Relaxed structures from a DFT study of C on Si's site near the interface of SiO2 on the polar faces of 4H-SiC

They can include metastable forms and reference structures, such as a clean host or a free molecule. Learned potentials proposed many of the starting structures, and made any amorphous part.

A periodic cell (C92H8O63Si119, charge +1, net moment 1 μB), relaxed in r2SCAN:
282
Lattice="11.0972 0 0 -0.4268 11.089 0 -0.8096 0.6209 25.9901" pbc="T T T"
C 4.07 4.634 0.445
C 4.948 1.63 0.637
C 3.188 7.618 0.594
C 10.869 0.11 0.732
C 7.98 1.036 0.716
C 1.903 2.376 0.735
C 0.992 5.29 0.701
C 6.179 6.857 0.673
C 8.297 9.024 0.677
C 2.338 10.554 0.732
C 10.034 3.042 0.758
C 7.049 3.881 0.75
C 9.211 6.058 0.772
C 0.204 8.284 0.777
C 5.322 9.812 0.757
Si 2.774 5.85 1.141
Si 3.641 2.899 1.201
Si 7.051 10.316 1.248
Si 6.61 2.17 1.33
Si 5.749 5.124 1.254
Si 7.874 7.318 1.321
Si 4.895 8.08 1.303
Si 1.917 8.814 1.316
Si 4.05 11.038 1.342
Si 1.477 0.655 1.354
Si 0.622 3.571 1.363
Si 8.756 4.31 1.358
Si -0.205 6.583 1.41
Si 10.002 9.498 1.351
Si 9.652 1.36 1.474
C 3.635 2.897 3.139
C 2.768 5.838 3.103
C 1.485 0.663 3.239
C 6.612 2.146 3.218
C 0.635 3.604 3.244
C 8.753 4.352 3.236
C 5.742 5.105 3.166
C 7.895 7.312 3.208
C 4.895 8.067 3.193
C 1.923 8.8 3.21
C 10.019 9.518 3.237
C 7.051 10.306 3.172
C 4.051 11.03 3.224
C 9.62 1.383 3.312
C -0.203 6.566 3.265
Si 6.186 0.425 3.845
Si 3.2 1.176 3.837
Si 5.323 3.384 3.823
Si 2.356 4.123 3.804
Si 7.452 5.589 3.831
Si 4.464 6.337 3.803
Si 1.515 7.069 3.832
Si 6.607 8.566 3.816
Si 3.623 9.303 3.848
Si 0.227 1.891 3.905
Si 8.314 2.629 3.872
Si 10.46 4.84 3.873
Si 9.598 7.801 3.869
Si 0.636 10.023 3.862
Si 8.742 10.747 3.881
C 6.185 0.413 5.741
C 3.199 1.17 5.746
C 5.327 3.377 5.729
C 2.358 4.122 5.721
C 7.455 5.592 5.729
C 4.468 6.339 5.713
C 1.508 7.07 5.733
C 6.605 8.561 5.721
C 3.623 9.3 5.747
C 0.216 1.894 5.783
C 8.312 2.629 5.756
C 10.457 4.846 5.755
C 9.6 7.804 5.755
C 0.637 10.026 5.762
C 8.739 10.751 5.766
Si 1.498 0.665 6.395
Si 9.594 1.393 6.379
Si 6.6 2.134 6.369
Si 3.628 2.889 6.378
Si 0.655 3.625 6.374
Si 8.742 4.358 6.363
Si 5.744 5.107 6.351
Si 2.778 5.84 6.374
Si -0.201 6.574 6.363
Si 7.88 7.323 6.353
Si 4.899 8.062 6.363
Si 1.923 8.794 6.382
Si 10.027 9.528 6.39
Si 7.03 10.273 6.387
Si 4.052 11.022 6.382
C 8.742 4.359 8.244
C 5.737 5.112 8.239
C -0.2 6.582 8.243
C 7.873 7.333 8.232
C 1.492 0.671 8.288
C 9.588 1.393 8.254
C 6.592 2.127 8.256
C 3.625 2.886 8.282
C 0.657 3.63 8.257
C 2.771 5.842 8.277
C 4.897 8.064 8.262
C 1.919 8.796 8.276
C 10.022 9.536 8.277
C 7.025 10.28 8.281
C 4.046 11.021 8.283
Si 7.004 3.857 8.84
Si 9.176 6.115 8.829
Si 7.886 0.917 8.918
Si 4.894 1.651 8.944
Si 1.923 2.401 8.93
Si 10.052 3.107 8.855
Si 4.046 4.607 8.924
Si 1.067 5.347 8.916
Si 6.176 6.83 8.891
Si 3.201 7.564 8.923
Si 0.211 8.301 8.905
Si 8.308 9.046 8.906
Si 5.321 9.783 8.925
Si 2.345 10.521 8.919
Si -0.65 11.266 8.911
C 10.062 3.099 10.719
C 6.991 3.852 10.691
C 9.17 6.125 10.679
C 7.886 0.926 10.829
C 1.916 2.413 10.838
C 4.045 4.611 10.835
C 1.061 5.348 10.829
C 6.173 6.832 10.79
C 3.2 7.567 10.834
C 0.2 8.299 10.796
C 8.301 9.051 10.803
C 5.316 9.785 10.832
C 2.335 10.524 10.808
C -0.659 11.278 10.802
C 4.886 1.652 10.877
Si 8.736 4.363 11.115
Si 1.479 0.679 11.425
Si 5.776 5.098 11.407
Si -0.252 6.568 11.416
Si 7.886 7.306 11.404
Si 1.9 8.803 11.438
Si 10.017 9.55 11.411
Si 9.593 1.431 11.469
Si 6.612 2.17 11.465
Si 3.606 2.905 11.526
Si 0.613 3.63 11.479
Si 2.769 5.845 11.484
Si 4.906 8.063 11.482
Si 7.022 10.288 11.46
Si 4.025 11 11.498
C 8.749 4.341 12.838
C 1.484 0.68 13.276
C 5.823 5.084 13.287
C -0.28 6.54 13.318
C 7.906 7.276 13.299
C 1.879 8.797 13.313
C 10.018 9.564 13.278
C 9.593 1.458 13.438
C 6.628 2.183 13.391
C 0.575 3.635 13.431
C 2.788 5.856 13.398
C 4.925 8.054 13.424
C 7.019 10.29 13.352
C 4.021 10.976 13.418
C 3.59 2.921 13.497
Si 7.643 5.443 13.82
Si 8.364 2.884 13.903
Si 10.2 4.799 13.876
Si 1.423 7.077 13.931
Si 9.598 7.824 13.872
Si 0.617 10.054 13.911
Si 6.161 0.445 13.995
Si 3.165 1.143 13.998
Si 0.234 1.882 14.019
Si 5.359 3.417 13.99
Si 4.562 6.3 13.96
Si 6.664 8.534 13.987
Si 8.732 10.789 13.952
Si 2.248 4.197 14.106
Si 3.555 9.209 14.062
C 8.721 4.415 15.165
H 1.262 7.143 15.38
O 9.536 7.96 15.501
O 5.99 0.524 15.605
O 2.96 1 15.626
O 5.551 3.633 15.618
O 4.808 6.158 15.589
O 6.987 8.575 15.618
O 0.653 10.224 15.554
O 8.733 10.532 15.579
O 0.458 1.691 15.652
O 1.995 4.465 15.735
O 3.318 8.894 15.67
Si 1.505 0.565 16.247
Si 8.487 9.026 16.154
H 8.702 4.448 16.25
Si 5.213 4.91 16.559
Si 3.061 8.216 17.145
Si 6.174 0.826 17.174
Si 2.424 5.084 17.194
O 2.443 6.705 17.166
O 7.497 1.75 17.306
O 3.914 4.533 17.443
O 6.289 5.277 17.703
O 8.746 8.985 17.722
O 4.888 1.618 17.805
O 4.518 8.185 17.828
O 5.999 10.455 17.845
O 1.631 0.427 17.853
O 10.022 1.495 18.052
O 2.057 9.098 18.06
H -0.275 1.926 18.371
Si 8.595 2.14 18.418
O 8.732 3.762 18.502
O 1.565 4.538 18.48
O 8.91 6.482 18.646
Si 5.547 9.117 18.643
Si 8.368 7.989 18.936
Si 1.449 10.31 18.947
O 6.759 8.126 19.056
Si 4.43 2.374 19.185
O 2.834 2.775 19.247
Si 5.895 5.11 19.314
Si 8.725 5.079 19.45
O 5.376 3.605 19.555
C 1.925 3.748 19.596
O 0.021 10 19.623
O 8.042 1.479 19.802
H 4.916 6.094 19.762
O 0.754 3.088 20.002
O 4.833 9.656 19.972
O 7.276 5.224 20.162
O 2.449 10.636 20.199
O 4.751 1.282 20.324
O 9.053 8.516 20.287
O 9.894 4.86 20.542
O 2.449 4.577 20.624
Si 4.002 10.835 20.676
Si 10.079 9.645 20.807
Si -0.366 3.6 21.122
Si 8.698 1.165 21.242
O 9.204 10.926 21.277
O 9.736 2.405 21.518
O 1.113 6.669 21.638
Si 1.742 5.208 21.985
O -0.199 8.986 22.046
O 4.557 10.74 22.201
O 7.421 1.014 22.255
O 0.532 4.17 22.355
Si 0.264 7.582 22.682
O 10.044 6.732 23.146
Si 5.674 11.555 23.059
O 2.669 5.465 23.292
O 5.279 1.571 23.871
O 1.223 7.841 23.972
O 8.864 4.449 24.076
O 4.149 3.686 24.214
O 3.976 8.182 24.245
O 2.66 1.567 24.346
O 9.768 2.02 24.258
O 5.124 5.985 24.274
O 6.724 8.225 24.266
O 2.386 10.093 24.299
O 8.745 10.358 24.312
O 6.194 10.629 24.266
O 0.023 11.246 24.305
Si 9.638 5.859 24.434
Si 3.712 5.174 24.514
Si 4.104 2.195 24.746
Si 2.471 8.54 24.725
Si 5.356 7.506 24.792
Si 7.348 9.66 24.808
Si 1.522 11.31 24.875
Si 9.653 11.623 24.851
Si 8.822 3.11 25.017
O 7.477 2.122 25.314
O -0.052 5.65 25.266
O 8.611 6.765 25.321
H 1.008 3.009 25.63
H 6.27 4.48 25.645
H -0.626 8.858 25.671
H 4.484 10.446 25.654

A periodic cell (C92H8O63Si119, charge +2), relaxed in r2SCAN:
282
Lattice="11.0972 0 0 -0.4268 11.089 0 -0.8096 0.6209 25.9901" pbc="T T T"
C 4.069 4.635 0.441
C 4.947 1.63 0.633
C 3.189 7.619 0.59
C 10.87 0.11 0.728
C 7.982 1.037 0.708
C 1.902 2.377 0.731
C 7.048 3.88 0.746
C 0.989 5.287 0.691
C 6.181 6.856 0.669
C 8.299 9.025 0.673
C 2.338 10.555 0.727
C 10.033 3.04 0.753
C 9.214 6.055 0.76
C 0.207 8.285 0.773
C 5.322 9.813 0.753
Si 2.775 5.854 1.137
Si 3.64 2.902 1.197
Si 7.049 10.318 1.243
Si 1.477 0.656 1.349
Si 6.606 2.171 1.326
Si 5.746 5.126 1.25
Si 7.872 7.324 1.319
Si 4.894 8.082 1.299
Si 1.919 8.818 1.312
Si 10 9.501 1.348
Si 4.048 11.04 1.338
Si 0.618 3.57 1.361
Si 8.753 4.308 1.354
Si -0.204 6.59 1.41
Si 9.652 1.36 1.472
C 3.636 2.897 3.137
C 2.767 5.838 3.1
C 1.486 0.664 3.236
C 6.613 2.145 3.214
C 0.635 3.604 3.241
C 8.753 4.352 3.232
C 5.742 5.105 3.163
C 7.897 7.311 3.205
C 4.896 8.066 3.19
C 1.924 8.801 3.207
C 10.02 9.518 3.234
C 7.053 10.306 3.168
C 4.052 11.03 3.221
C 9.62 1.383 3.31
C -0.203 6.566 3.261
Si 6.185 0.425 3.844
Si 3.2 1.177 3.835
Si 5.322 3.385 3.82
Si 2.356 4.124 3.802
Si 7.45 5.589 3.829
Si 4.464 6.338 3.801
Si 1.516 7.072 3.832
Si 6.606 8.568 3.814
Si 3.623 9.304 3.846
Si 0.227 1.892 3.903
Si 8.314 2.63 3.87
Si 10.459 4.84 3.871
Si 9.597 7.804 3.869
Si 0.637 10.025 3.861
Si 8.742 10.749 3.88
C 6.186 0.413 5.74
C 3.2 1.17 5.744
C 5.327 3.377 5.726
C 2.358 4.122 5.72
C 7.456 5.592 5.726
C 4.468 6.339 5.71
C 1.509 7.07 5.731
C 6.605 8.561 5.718
C 3.623 9.3 5.745
C 0.217 1.894 5.781
C 8.312 2.629 5.754
C 10.458 4.846 5.753
C 9.601 7.804 5.753
C 0.638 10.026 5.76
C 8.74 10.751 5.764
Si 1.499 0.664 6.395
Si 9.596 1.392 6.378
Si 6.602 2.133 6.369
Si 3.629 2.888 6.378
Si 0.655 3.625 6.373
Si 8.743 4.357 6.362
Si 5.745 5.105 6.35
Si 2.779 5.839 6.373
Si -0.199 6.574 6.362
Si 7.881 7.322 6.352
Si 4.901 8.061 6.362
Si 1.925 8.793 6.381
Si 10.028 9.527 6.39
Si 7.032 10.273 6.386
Si 4.053 11.021 6.382
C 8.742 4.359 8.243
C 5.737 5.112 8.237
C -0.199 6.582 8.242
C 7.873 7.333 8.231
C 1.492 0.671 8.287
C 9.588 1.393 8.254
C 6.592 2.127 8.255
C 3.625 2.887 8.281
C 0.657 3.63 8.257
C 2.772 5.842 8.275
C 4.898 8.064 8.261
C 1.92 8.796 8.275
C 10.023 9.536 8.277
C 7.025 10.28 8.28
C 4.047 11.021 8.282
Si 7.005 3.856 8.84
Si 9.177 6.115 8.829
Si 7.887 0.915 8.92
Si 4.895 1.649 8.946
Si 1.925 2.4 8.932
Si 10.053 3.107 8.857
Si 4.047 4.606 8.925
Si 1.068 5.346 8.918
Si 6.178 6.829 8.892
Si 3.203 7.563 8.924
Si 0.212 8.3 8.906
Si 8.309 9.046 8.908
Si 5.322 9.782 8.927
Si 2.346 10.52 8.92
Si -0.648 11.265 8.912
C 10.063 3.099 10.722
C 6.99 3.852 10.691
C 9.17 6.126 10.679
C 7.886 0.926 10.829
C 1.917 2.414 10.838
C 4.045 4.611 10.835
C 1.061 5.348 10.829
C 6.173 6.833 10.789
C 3.2 7.568 10.834
C 0.2 8.299 10.796
C 8.3 9.051 10.803
C 5.316 9.786 10.832
C 2.335 10.524 10.808
C -0.66 11.279 10.802
C 4.886 1.653 10.877
Si 8.732 4.367 11.117
Si 1.478 0.681 11.428
Si 5.774 5.101 11.41
Si -0.254 6.569 11.42
Si 7.884 7.308 11.407
Si 1.898 8.805 11.443
Si 10.016 9.551 11.415
Si 9.591 1.433 11.475
Si 6.611 2.171 11.469
Si 3.605 2.907 11.532
Si 0.612 3.632 11.485
Si 2.768 5.847 11.489
Si 4.905 8.065 11.487
Si 7.021 10.289 11.464
Si 4.024 11.001 11.503
C 8.754 4.336 12.839
C 1.486 0.679 13.276
C 5.826 5.082 13.286
C -0.279 6.538 13.32
C 7.908 7.273 13.299
C 1.879 8.796 13.314
C 10.02 9.563 13.279
C 9.594 1.456 13.44
C 6.629 2.182 13.393
C 0.577 3.635 13.431
C 2.79 5.856 13.399
C 4.926 8.053 13.425
C 7.02 10.289 13.353
C 4.022 10.974 13.42
C 3.591 2.921 13.498
Si 7.643 5.443 13.826
Si 8.363 2.885 13.911
Si 10.199 4.8 13.883
Si 1.422 7.077 13.938
Si 9.598 7.825 13.878
Si 0.616 10.055 13.917
Si 6.16 0.445 14.004
Si 3.164 1.144 14.005
Si 0.234 1.883 14.026
Si 5.359 3.418 13.998
Si 4.562 6.3 13.967
Si 6.664 8.535 13.994
Si 8.732 10.788 13.96
Si 2.246 4.198 14.115
Si 3.554 9.209 14.07
C 8.719 4.416 15.168
H 1.26 7.143 15.386
O 9.536 7.959 15.505
O 5.989 0.524 15.609
O 2.959 1 15.629
O 5.555 3.637 15.62
O 4.812 6.158 15.59
O 6.989 8.573 15.62
O 0.652 10.226 15.557
O 8.734 10.53 15.583
O 0.46 1.692 15.654
O 1.989 4.468 15.736
O 3.315 8.889 15.672
Si 8.487 9.025 16.164
Si 1.505 0.565 16.256
H 8.7 4.451 16.253
Si 5.212 4.911 16.568
Si 6.176 0.826 17.182
Si 2.419 5.083 17.201
O 2.44 6.704 17.165
Si 3.06 8.214 17.153
O 7.501 1.747 17.302
O 3.909 4.529 17.44
O 6.285 5.279 17.711
O 8.746 8.984 17.729
O 4.89 1.622 17.805
O 4.52 8.183 17.828
O 5.997 10.453 17.848
O 1.631 0.427 17.858
O 10.026 1.502 18.046
O 2.056 9.099 18.061
H -0.273 1.925 18.382
Si 8.598 2.143 18.416
O 8.729 3.764 18.499
O 1.558 4.534 18.481
O 8.909 6.482 18.649
Si 5.546 9.114 18.648
Si 8.366 7.987 18.944
Si 1.446 10.308 18.952
O 6.758 8.125 19.059
Si 4.428 2.374 19.188
O 2.832 2.772 19.244
Si 5.894 5.111 19.325
Si 8.724 5.078 19.452
O 5.371 3.606 19.56
C 1.922 3.742 19.597
O 0.015 10 19.622
O 8.045 1.481 19.8
H 4.915 6.096 19.772
O 0.754 3.083 20.005
O 4.828 9.652 19.975
O 7.277 5.222 20.167
O 2.444 10.633 20.205
O 4.749 1.278 20.323
O 9.051 8.514 20.295
O 9.894 4.858 20.542
O 2.448 4.573 20.623
Si 3.998 10.833 20.677
Si 10.077 9.647 20.808
Si -0.367 3.599 21.124
Si 8.698 1.166 21.242
O 9.202 10.926 21.281
O 9.734 2.405 21.525
O 1.116 6.671 21.634
Si 1.741 5.207 21.979
O -0.196 8.991 22.047
O 4.553 10.739 22.203
O 7.421 1.014 22.256
O 0.53 4.174 22.357
Si 0.267 7.586 22.674
O 10.045 6.735 23.14
Si 5.674 11.553 23.053
O 2.668 5.466 23.29
O 5.283 1.565 23.877
O 1.222 7.841 23.971
O 8.86 4.451 24.075
O 4.155 3.687 24.214
O 3.979 8.182 24.243
O 2.658 1.572 24.344
O 9.767 2.019 24.257
O 5.127 5.984 24.273
O 6.732 8.219 24.266
O 2.391 10.095 24.298
O 8.748 10.354 24.311
O 6.193 10.625 24.264
O 0.025 11.245 24.301
Si 9.636 5.86 24.419
Si 3.714 5.174 24.503
Si 4.105 2.195 24.738
Si 2.472 8.541 24.715
Si 5.359 7.505 24.784
Si 7.35 9.659 24.799
Si 9.654 11.621 24.843
Si 1.524 11.311 24.867
Si 8.821 3.108 25.009
O 7.476 2.12 25.313
O -0.058 5.662 25.266
O 8.617 6.767 25.321
H 1.007 3.011 25.626
H 6.268 4.478 25.641
H 4.485 10.446 25.649
H -0.624 8.857 25.667

A periodic cell (C92H8O63Si119), relaxed in HSE06:
282
Lattice="11.0972 0 0 -0.4268 11.089 0 -0.8096 0.6209 25.9901" pbc="T T T"
C 4.061 4.635 0.464
C 3.175 7.619 0.618
C 7.974 1.043 0.74
C 4.947 1.63 0.655
C 0.982 5.293 0.723
C 6.166 6.859 0.697
C 8.283 9.032 0.698
C 10.861 0.114 0.762
C 1.896 2.376 0.76
C 10.027 3.045 0.79
C 7.041 3.885 0.776
C 9.201 6.064 0.789
C 0.193 8.287 0.804
C 5.317 9.815 0.777
C 2.33 10.556 0.759
Si 3.637 2.898 1.221
Si 2.762 5.847 1.164
Si 5.739 5.125 1.277
Si 7.866 7.318 1.339
Si 4.884 8.082 1.325
Si 1.906 8.815 1.341
Si 7.044 10.324 1.274
Si 1.47 0.657 1.381
Si 6.607 2.173 1.357
Si 0.617 3.574 1.39
Si 8.748 4.317 1.383
Si -0.215 6.58 1.433
Si 9.991 9.499 1.374
Si 4.045 11.04 1.364
Si 9.644 1.362 1.503
C 2.759 5.839 3.119
C 6.601 2.149 3.24
C 3.627 2.898 3.155
C 5.73 5.107 3.184
C 7.884 7.315 3.224
C 4.883 8.069 3.211
C 1.913 8.801 3.23
C 7.041 10.309 3.191
C 4.042 11.032 3.242
C 1.476 0.664 3.26
C 9.61 1.385 3.336
C 0.626 3.605 3.265
C 8.743 4.355 3.257
C -0.214 6.568 3.286
C 10.006 9.519 3.257
Si 5.314 3.385 3.839
Si 2.349 4.123 3.819
Si 7.442 5.591 3.845
Si 4.454 6.338 3.817
Si 1.504 7.068 3.847
Si 6.598 8.567 3.83
Si 6.177 0.426 3.862
Si 3.192 1.177 3.853
Si 0.218 1.892 3.923
Si 8.305 2.631 3.889
Si 10.451 4.841 3.89
Si 9.588 7.8 3.883
Si 3.613 9.303 3.863
Si 0.625 10.022 3.879
Si 8.732 10.747 3.899
C 5.315 3.379 5.74
C 2.347 4.123 5.731
C 7.443 5.593 5.739
C 4.456 6.341 5.723
C 1.497 7.07 5.744
C 6.592 8.562 5.731
C 6.173 0.414 5.753
C 3.188 1.171 5.757
C 0.205 1.894 5.796
C 8.3 2.63 5.769
C 10.445 4.846 5.768
C 9.587 7.804 5.766
C 3.61 9.301 5.758
C 0.625 10.026 5.773
C 8.726 10.752 5.779
Si 1.485 0.666 6.403
Si 9.581 1.393 6.385
Si 6.587 2.136 6.376
Si 3.615 2.891 6.386
Si 0.643 3.627 6.38
Si 8.729 4.359 6.371
Si 5.73 5.109 6.357
Si 2.765 5.841 6.381
Si -0.213 6.576 6.369
Si 7.866 7.325 6.358
Si 4.886 8.064 6.369
Si 1.91 8.795 6.389
Si 10.013 9.528 6.398
Si 7.017 10.274 6.394
Si 4.039 11.024 6.39
C 8.73 4.358 8.249
C 5.724 5.112 8.242
C -0.212 6.581 8.246
C 7.86 7.333 8.235
C 1.479 0.67 8.293
C 9.576 1.391 8.257
C 6.579 2.126 8.259
C 3.612 2.885 8.286
C 0.645 3.628 8.259
C 2.759 5.84 8.281
C 4.884 8.063 8.265
C 1.907 8.795 8.28
C 10.01 9.534 8.282
C 7.012 10.279 8.286
C 4.033 11.02 8.287
Si 6.989 3.858 8.835
Si 9.161 6.116 8.825
Si 7.872 0.918 8.916
Si 4.88 1.651 8.943
Si 1.909 2.401 8.928
Si 10.04 3.106 8.851
Si 4.032 4.608 8.921
Si 1.052 5.346 8.915
Si 6.162 6.831 8.889
Si 3.187 7.563 8.921
Si 0.196 8.3 8.902
Si 8.293 9.047 8.904
Si 5.306 9.783 8.923
Si 2.33 10.521 8.918
Si -0.665 11.266 8.908
C 10.05 3.095 10.712
C 6.977 3.849 10.685
C 9.158 6.123 10.673
C 7.872 0.924 10.825
C 1.903 2.411 10.836
C 4.032 4.609 10.83
C 1.047 5.343 10.827
C 6.16 6.831 10.785
C 3.187 7.564 10.829
C 0.188 8.295 10.792
C 8.287 9.048 10.8
C 5.302 9.783 10.828
C 2.321 10.522 10.806
C -0.674 11.275 10.798
C 4.872 1.65 10.873
Si 8.727 4.356 11.092
Si 1.466 0.675 11.412
Si 5.765 5.094 11.392
Si -0.264 6.562 11.402
Si 7.876 7.301 11.389
Si 1.889 8.797 11.424
Si 10.006 9.544 11.396
Si 7.009 10.284 11.446
Si 9.582 1.427 11.454
Si 6.599 2.166 11.451
Si 3.594 2.902 11.513
Si 0.6 3.623 11.469
Si 2.758 5.839 11.471
Si 4.895 8.059 11.47
Si 4.013 10.995 11.485
C 8.732 4.341 12.815
C 1.465 0.678 13.268
C 5.809 5.083 13.272
C -0.295 6.533 13.304
C 7.891 7.272 13.285
C 1.865 8.792 13.299
C 10.004 9.56 13.263
C 7.002 10.289 13.341
C 9.574 1.456 13.428
C 6.612 2.181 13.378
C 0.557 3.629 13.43
C 2.774 5.852 13.385
C 4.91 8.052 13.413
C 4.004 10.973 13.407
C 3.573 2.922 13.482
Si 7.629 5.438 13.791
Si 9.585 7.817 13.848
Si 8.347 2.884 13.871
Si 10.183 4.794 13.85
Si 4.548 6.295 13.938
Si 1.41 7.069 13.91
Si 0.605 10.046 13.886
Si 8.717 10.78 13.928
Si 6.144 0.444 13.978
Si 3.15 1.143 13.97
Si 0.214 1.872 14
Si 5.344 3.417 13.966
Si 6.653 8.53 13.965
Si 3.541 9.204 14.045
Si 2.234 4.194 14.092
C 8.707 4.409 15.131
H 1.252 7.134 15.36
O 9.525 7.953 15.478
O 0.653 10.209 15.529
O 5.967 0.529 15.59
O 2.937 1.015 15.599
O 5.529 3.634 15.594
O 4.793 6.155 15.567
O 6.98 8.571 15.595
O 8.725 10.523 15.557
O 0.414 1.652 15.659
O 1.98 4.46 15.727
O 3.301 8.892 15.658
Si 8.476 9.016 16.125
Si 1.512 0.536 16.225
H 8.687 4.448 16.216
Si 5.196 4.909 16.531
H 10.372 1.774 17.091
O 2.436 6.701 17.143
Si 3.046 8.213 17.128
Si 6.099 0.839 17.159
Si 2.412 5.082 17.182
O 7.359 1.827 17.336
O 3.903 4.532 17.421
O 6.267 5.278 17.678
O 8.733 8.97 17.694
O 4.789 1.589 17.786
O 4.497 8.201 17.824
O 5.954 10.476 17.835
O 1.21 11.478 17.825
O 9.947 1.518 17.919
O 2.037 9.071 18.058
Si 8.553 2.156 18.365
O 8.693 3.775 18.478
O 1.571 4.564 18.487
Si 5.527 9.133 18.633
O 8.886 6.489 18.661
Si 8.35 8 18.923
Si 1.442 10.294 18.936
O 6.745 8.15 19.038
Si 4.387 2.371 19.166
O 2.812 2.798 19.256
Si 5.87 5.092 19.281
Si 8.694 5.075 19.443
O 5.369 3.581 19.508
C 1.907 3.773 19.603
O 0.023 9.988 19.628
H 4.885 6.067 19.737
O 8.14 1.447 19.763
O 0.756 3.133 20.009
O 4.832 9.662 19.974
O 7.241 5.215 20.142
O 2.448 10.623 20.181
O 4.726 1.286 20.306
O 9.031 8.543 20.267
O 9.853 4.843 20.538
O 2.442 4.597 20.627
Si 3.994 10.841 20.667
Si 10.079 9.639 20.809
Si -0.371 3.607 21.114
Si 8.729 1.163 21.234
O 9.225 10.922 21.301
O 9.747 2.405 21.535
O 1.113 6.668 21.663
Si 1.739 5.205 21.996
O -0.217 8.958 22.043
O 7.419 1.02 22.211
O 4.558 10.763 22.188
O 0.517 4.182 22.351
Si 0.257 7.572 22.705
Si 5.682 11.572 23.043
O 10.044 6.723 23.18
O 2.663 5.442 23.309
O 5.283 1.581 23.864
O 1.217 7.846 23.987
O 8.855 4.45 24.115
O 4.156 3.688 24.241
O 6.209 10.646 24.244
O 9.749 2.02 24.292
O 5.104 5.997 24.296
O 3.96 8.189 24.274
O 6.702 8.24 24.299
O 2.364 10.093 24.326
O 0.018 11.271 24.337
O 2.673 1.561 24.369
O 8.745 10.36 24.351
Si 3.704 5.171 24.538
Si 9.631 5.858 24.472
Si 4.115 2.194 24.763
Si 5.339 7.513 24.822
Si 2.456 8.544 24.755
Si 7.338 9.672 24.831
Si 1.517 11.317 24.907
Si 9.646 11.63 24.888
Si 8.812 3.111 25.056
O -0.065 5.648 25.302
O 8.602 6.763 25.348
O 7.467 2.132 25.356
H 0.999 3.005 25.657
H 6.26 4.484 25.672
H -0.639 8.863 25.699
H 4.481 10.45 25.674
